compound; case; theory; remark; result
(0001) surface of β-Si3N4 covered by 6.0 NH2 and 6.0 NH per nm²; "reaction N-H* + Co(iPr-amd)2 → N-Co(iPr-amd)* + HiPr-amd (first ligand exchange; iPr-amd = N,N'-diisopropylacetamidinato), periodic surface cell, 1.50 nm²"; r2SCAN+rVV10; -; ΔZPE‡ (transition state minus adsorbed state) -0.08 eV
H-covered Si(001)-(2×1) with unrebonded SB step edges, apart from the reacting sites; "reaction SiCl3* + H* → SiCl2* + HCl(g) (elimination from an adsorbed fragment; the group's Cl leaves with the other site's H) at two neighbouring atoms of a step's edge (Si-SiCl3 and Si-H), periodic surface cell, 4.73 nm²"; r2SCAN+rVV10; -; change in activation barrier due to zero-point energy -0.15 eV
amorphous SiO2 with 1.4 free OH per nm²; "etch step (*O)SiF3 + HF(g) + NH3(g) → *OH + NH3(g) + SiF4(g) (HF breaking the last Si-O back bond, with NH3 as the proton's relay; once the site has reacted with 2 HF), at the Si that starts bonded to F at 1.56, F at 1.57, F at 1.58 and O at 1.59 Å, whose 1.59 Å bond breaks, 1.45 nm² cell"; r2SCAN+rVV10; "one patch of a glass that a learned potential made; one site of one small amorphous model; the saddle covers only a later part of the step; the surface is metastable, as it has a lower form"; "zero-point correction to the activation barrier (from the start of the path) -0.14 eV; change in zero-point energy from the separated reactants to the transition state 0.14 eV"
otherwise adsorbate-free Si0.5Ge0.5(001) 2×1 surface, epitaxially strained to Si (−2.0%); "reaction SnH2* → SnH* + H* (decomposition of an adsorbed fragment; the group's H moves to a surface Ge atom that is bonded to its site) bridging neighbouring atoms of two dimers in one row (Si and Si), periodic surface cell, 2.36 nm²"; r2SCAN+rVV10; one random arrangement of the alloy; change in activation barrier due to zero-point energy -0.06 eV
otherwise clean Ge(001)-2×1; "reaction SiH2CH3* → SiH(CH3)* + H* (decomposition of an adsorbed fragment; the group's H moves to a surface Ge atom that is two bonds from its site, and its Si atom bonds to a surface Ge atom that is two bonds from its site) at the two atoms of one dimer (Ge-SiH2CH3 and Ge-H), 2.56 nm² cell"; r2SCAN+rVV10; -; "change in activation barrier due to zero-point energy -0.05 eV; change in the calculated reaction energy on including ZPE -0.01 eV"
β-ZrF4(100) with one added ZrF4 unit; ligand transfer F* + HI → I* + HF, which hands I to the added Zr atom (originally bonded to 6 F), 1.54 nm² cell; r2SCAN+rVV10; -; "zero-point energy correction to the activation barrier, relative to the adsorbed state -0.04 eV; zero-point vibrational energy correction to the TS energy, with separated reactants as the zero of energy 0.00 eV; ZPE correction to the adsorption energy before reaction 0.05 eV; ZPE correction to the reaction energy (separated reactants → separated products) 0.07 eV"
clean (10-10) facet of wurtzite-phase ZnO; reaction SiH3(NiPr2) → SiH3* + NiPr2* (dissociative adsorption), periodic surface cell, 1.34 nm²; r2SCAN+rVV10; other bonds change too; "ΔE_ZPE of the barrier from an intermediate -0.04 eV; ZPE correction to the apparent activation barrier, measured from the separated reactants -0.02 eV"
clean (110)-oriented InP surface; "reaction AsH2C(CH3)3(g) → AsHC(CH3)3* + H* (dissociative adsorption; AsHC(CH3)3 goes to the In atom and H to the P atom) at two top atoms that face each other across a trough (bare In and bare P), slab area 1.47 nm² per cell"; r2SCAN+rVV10; -; "zero-point correction to the barrier height measured from the adsorbed reactants -0.10 eV; ZPE(TS) − ZPE(separated reactants) -0.09 eV; ZPE correction to the pre-reaction adsorption energy 0.01 eV; ZPVE correction to the reaction energy from separated reactants to the product 0.00 eV"